Calculated properties

When monoclinic V$_2$W$_3$Al (space group No. 12) is calculated with r2SCAN, the bulk modulus is 233 GPa. We ran r2SCAN on rhombohedral BaCu$_2$In (space group No. 166) and found that its field gradient Vzz (Ba) is -12.6 ×10²¹ V/m², its field gradient's asymmetry (Ba) is 0.00, its quadrupole coupling size (Ba) is 71.7 MHz, its highest NQR line (Ba) is 35.8 MHz, its field gradient Vzz (Cu) is 6.08 ×10²¹ V/m² and its field gradient's asymmetry (Cu) is 0.00. We ran r2SCAN on Nb2FePdSn2 (space group I-42d) and found that its energy of formation is -0.2 eV/atom. We ran r2SCAN on tetragonal Sc$_4$IrCu$_3$ (space group No. 123) and found that its width of hyperbolic range is 0.00 eV and its mean interband ε2 from 800 to 2500 nm is 22. We ran r2SCAN on orthorhombic Nb$_2$Pt$_3$S$_8$ (space group No. 55) and found that its bulk modulus is 34 GPa. When orthorhombic Cu$_2$C$_2$N$_3$H$_2$Cl$_2$ (space group No. 74) is calculated with r2SCAN, the electrons per atom (filled shells, H 1s) is 0.7, the band centre from the Fermi level (filled shells, H 1s) is -8.15 eV, the electrons per atom (filled shells, Cl 3p) is 5.6 and the band centre from the Fermi level (filled shells, Cl 3p) is -3.66 eV. We ran r2SCAN+rVV10 on Mn2Zr3Se8 (space group C2/m) and found that its Neel temperature is 44 K, its mean field temperature is 65 K, its Curie Weiss temperature is -76 K, its magnon bandwidth is 7.3 meV, its fastest magnon speed is 5.4 km/s and its slowest magnon speed is 1.6 km/s. We ran r2SCAN on orthorhombic NaCaAs (space group No. 62) and found that its energy of formation is -1.0 eV/atom.